Simulation summary

## FeVNb (No. 59), (2+2) SL
DFT (r2SCAN) results
electronic DOS in a window of about ±0.4 eV centered on the Fermi energy: 0.739 states/eV per atom
shear modulus (VRH average): 81.09 GPa
Hill-averaged Young's modulus: 216.4 GPa
ν (Hill average): 0.334
isotropic aggregate V$_P$: 6.357 km s⁻¹
shear sound speed (polycrystalline): 3.174 km s⁻¹

## Zn$_4$Rh$_3$Ru$_3$Cr$_2$ (No. 47), (1+1) SL
DFT (r2SCAN) results
electronic DOS in a window of about ±0.4 eV centered on the Fermi energy: 0.740 states/eV per atom
spin polarisation near the Fermi level: 29.56 %
maximum local spin moment: 2.151 μB

## MgZrNi4 (F-43m)
DFT (r2SCAN) results
electronic DOS in a window of about ±0.4 eV centered on the Fermi energy: 0.686 states/eV per atom
shear modulus (VRH average): 77.35 GPa
Hill-averaged Young's modulus: 200.9 GPa
c$_{11}$: 243.9 GPa
c$_{12}$: 127.4 GPa
c$_{44}$: 93.55 GPa

## Zn$_2$SrBaSi$_2$ (No. 99)
hybrid DFT (HSE06) results
electronic DOS in a window of about ±0.4 eV centered on the Fermi energy: 0.093 states/eV per atom

## La$_2$MgN$_2$ (No. 139)
HSEsol results
electronic DOS in a window of about ±0.4 eV centered on the Fermi energy: 0.275 states/eV per atom

## Ti2Mn (I4/mmm)
DFT (r2SCAN) results
electronic DOS in a window of about ±0.4 eV centered on the Fermi energy: 1.199 states/eV per atom

## Ir2Si (Pnma)
DFT-LDA results
electronic DOS in a window of about ±0.4 eV centered on the Fermi energy: 0.505 states/eV per atom

## CaRhSi (P4/nmm)
rVV10 results
electronic DOS in a window of about ±0.4 eV centered on the Fermi energy: 0.539 states/eV per atom

## Ni$_5$Cu$_5$Ti$_2$ (No. 47), (1+1) SL
DFT (PBEsol) results
electronic DOS in a window of about ±0.4 eV centered on the Fermi energy: 0.568 states/eV per atom
shear modulus (VRH average): 78.93 GPa
Hill-averaged Young's modulus: 207.9 GPa
ν (Hill average): 0.317
isotropic aggregate V$_P$: 5.876 km s⁻¹
shear sound speed (polycrystalline): 3.042 km s⁻¹

## GaInV$_4$C$_2$ (No. 187), (1+1) SL
WC results
electronic DOS in a window of about ±0.4 eV centered on the Fermi energy: 0.631 states/eV per atom

## Ni$_2$YbAs$_2$ (No. 139)
MS-B86bl results
electronic DOS in a window of about ±0.4 eV centered on the Fermi energy: 0.547 states/eV per atom

## Pd$_2$B (No. 140)
rev-vdW-DF2 results
electronic DOS in a window of about ±0.4 eV centered on the Fermi energy: 0.391 states/eV per atom

## Hf2ZnN (R-3m)
DFT (r2SCAN) results
electronic DOS in a window of about ±0.4 eV centered on the Fermi energy: 0.355 states/eV per atom

## Ti$_3$Sb (No. 63)
WC results
electronic DOS in a window of about ±0.4 eV centered on the Fermi energy: 1.114 states/eV per atom

## Ni$_3$RuTaTi (No. 160)
DFT (r2SCAN) results
electronic DOS in a window of about ±0.4 eV centered on the Fermi energy: 1.152 states/eV per atom

## PtIrNb$_2$Si$_2$ (No. 14), (2+2) SL
DFT (r2SCAN) results
electronic DOS in a window of about ±0.4 eV centered on the Fermi energy: 0.432 states/eV per atom

## MgTaAu2 (P4/mmm)
DFT (PBEsol) results
electronic DOS in a window of about ±0.4 eV centered on the Fermi energy: 0.539 states/eV per atom
shear modulus (VRH average): 52.64 GPa
Hill-averaged Young's modulus: 140.2 GPa
c$_{11}$: 191.1 GPa
c$_{12}$: 104.4 GPa
c$_{13}$: 123.8 GPa

## ZrScP$_2$ (No. 166)
hybrid DFT (HSE06) results
electronic DOS in a window of about ±0.4 eV centered on the Fermi energy: 0.305 states/eV per atom

## MoPt2Pd2 (C2/m)
DFT (PBEsol) results
electronic DOS in a window of about ±0.4 eV centered on the Fermi energy: 0.812 states/eV per atom

## 3R-NbSe2 (R3m)
GFN1-xTB (tight binding) results
electronic DOS in a window of about ±0.4 eV centered on the Fermi energy: 1.048 states/eV per atom

## Ni$_3$Ir (No. 44)
HSE12s results
remark: doubtful: the cells may be in different spin or electronic states, so their differences needn't come from the stated change
electronic DOS in a window of about ±0.4 eV centered on the Fermi energy: 0.341 states/eV per atom
spin polarisation near the Fermi level: -37.42 %
maximum local spin moment: 1.386 μB

## Zr2PtCo3Si2Ge2 (Pmm2), 1 + 1 superlattice
hybrid DFT (HSE06) results
electronic DOS in a window of about ±0.4 eV centered on the Fermi energy: 0.309 states/eV per atom

## NiPtAu2Ag4 (Pm), 1 + 1 superlattice
r²SCAN+rVV10 results
electronic DOS in a window of about ±0.4 eV centered on the Fermi energy: 0.528 states/eV per atom

## IrRh$_3$ (No. 139)
hybrid DFT (HSE06) results
electronic DOS in a window of about ±0.4 eV centered on the Fermi energy: 0.879 states/eV per atom